{"compound": "rhodium gallium selenide RhGaSe₃", "space_group": "No. 11", "system": "nanosheet, 1L", "method": "HSE06+BSE", "binding energy of the first direct exciton [eV]": 0.443, "optical gap (lowest bright exciton) [eV]": 1.224}
{"compound": "GaAlS3", "space_group": "Cmc21", "system": "sheet, 1 layer", "method": "HSE06+BSE", "binding energy of the first direct exciton [eV]": 0.742, "optical gap (lowest bright exciton) [eV]": 3.413}
{"compound": "indium gallium selenide InGa₃Se₄", "space_group": "No. 8", "system": "nanosheet, 1L", "method": "HSE06+BSE", "binding energy of the first direct exciton [eV]": 0.531}
{"compound": "Sr2HfZrO6", "space_group": "I4/m", "method": "HSE06+BSE", "binding energy of the first direct exciton [eV]": 0.555, "BSE refractive index at 589 nm": 2.157}
{"compound": "lead iodide PbI₂", "space_group": "No. 156", "system": "nanosheet, 1L", "method": "HSE06+BSE", "binding energy of the first direct exciton [eV]": 0.847, "optical gap (lowest bright exciton) [eV]": 2.947}
{"compound": "zircon-type ScAsO4", "space_group": "I41/amd", "method": "HSE06+BSE", "binding energy of the first direct exciton [eV]": 0.581, "BSE refractive index at 589 nm": 2.038}
{"compound": "cesium scandium fluoride Cs₃ScF₆", "space_group": "No. 225", "method": "HSE06+BSE", "binding energy of the first direct exciton [eV]": 2.276, "optical gap (lowest bright exciton) [eV]": 6.215, "BSE refractive index at 589 nm": 1.599}
{"compound": "barium magnesium fluoride Ba₂MgF₆", "space_group": "No. 139", "method": "HSE06+BSE", "binding energy of the first direct exciton [eV]": 1.163, "BSE refractive index at 589 nm": 1.583}
{"compound": "CaGa2AsPO7", "space_group": "R3", "method": "HSE06+BSE", "binding energy of the first direct exciton [eV]": 0.947, "optical gap (lowest bright exciton) [eV]": 4.003, "BSE refractive index at 589 nm": 1.898}
{"compound": "palladium nickel selenide Pd₃NiSe₈", "space_group": "No. 12", "system": "nanosheet, 1L", "method": "HSE06+BSE", "binding energy of the first direct exciton [eV]": 0.318, "optical gap (lowest bright exciton) [eV]": 1.028}
{"compound": "CdNa₂SiSeS₃", "space_group": "No. 8", "method": "HSE06+BSE", "binding energy of the first direct exciton [eV]": 0.476, "optical gap (lowest bright exciton) [eV]": 3.176, "BSE refractive index at 589 nm": 2.536}
{"compound": "potassium lithium niobium oxide KLiNb₂O₆", "space_group": "No. 146", "method": "HSE06+BSE", "binding energy of the first direct exciton [eV]": 1.414, "optical gap (lowest bright exciton) [eV]": 4.250, "BSE refractive index at 589 nm": 2.046}
{"compound": "HC₂N₃ (110) surface", "space_group": "No. 36", "system": "3.9-Å-thick slab", "method": "HSE06+BSE", "binding energy of the first direct exciton [eV]": 1.742, "optical gap (lowest bright exciton) [eV]": 2.394}
{"compound": "Cu2SnBr6", "space_group": "R-3", "system": "sheet, 1 layer", "method": "HSE06+BSE", "binding energy of the first direct exciton [eV]": 0.839, "optical gap (lowest bright exciton) [eV]": 1.124}
{"compound": "tantalum niobium tin oxide TaNbSnO₆", "space_group": "No. 8", "method": "HSE06+BSE", "binding energy of the first direct exciton [eV]": 0.629, "optical gap (lowest bright exciton) [eV]": 3.079, "BSE refractive index at 589 nm": 2.388}
{"compound": "barium magnesium hydride Ba₂MgH₆", "space_group": "No. 225", "system": "(111) facet, 4.6-Å-thick slab", "method": "HSE06+BSE", "binding energy of the first direct exciton [eV]": 1.509, "optical gap (lowest bright exciton) [eV]": 2.744}